DFT results

## low-density amorphous InGaZnO4 (5.53 g/cm³), O atom (bonded to 3 In and 1 Zn; 3.71 Å from the defect) at an O vacancy (charge +2; the missing O was bonded to 2 Ga and 3 Zn; nearest metals Zn at 2.1 Å, Ga at 2.2 Å, Zn at 2.4 Å, Zn at 2.4 Å and Ga at 2.8 Å)
LAK on r²SCAN geometries results
remark: such values missed their lab check; a learned potential made the glass; includes a lasting rearrangement of the glass; the sign means little, as η is near 1
oxygen-17 quadrupolar coupling C_Q: 3.07 MHz